r²SCAN predicts that a (0001)-oriented SrMg₂ Laves phase surface (terminated by a half-occupied layer of Mg, with Sr beneath) has an average surface stress (f_xx + f_yy)/2 (positive in tension) of 0.6 N/m.
r2SCAN+rVV10 with HSE06 band edges gives Li replacing Be (LiBe) in BeCdSn₂As₄ (I-4) (under the most favorable growth conditions for the defect) a formation energy in the 0 charge state with the Fermi level at the valence band maximum of 0.71 eV and a formation energy in the -1 charge state with the Fermi level at the valence band maximum of 0.74 eV.